HSE06@PBE predicts that 3R-WS2 (R3m) has a calculated smallest direct gap of 2.516 eV. Measurements on it find a smallest direct gap of 2.06 eV (3R, 77 K, A exciton transition energy, exciton binding not added).